Calculated properties

Calculations on atomic H adsorbed on Si-terminated MnP-type RhSi(011) (axes b < a < c) precovered with 12.6 H per nm² (in-plane cell area 1.58 nm²) with r2SCAN+rVV10//rev-vdW-DF2 (remark: the same calculation in rev-vdW-DF2 missed its lab check on clean surfaces) yield a formation energy (against H2(g)) of 0.07 eV and a change in adsorption energy from the clean surface (positive if weaker) of 0.44 eV.
Calculations on gaseous PH(OH) (name: hydrido(hydroxo)phosphorus) with binary-encounter-Bethe (BEB) theory on G0W0 levels//ωB97X-D3(BJ) (remark: this method missed its lab check) yield a peak total electron-impact ionization cross section of 6.01 Å².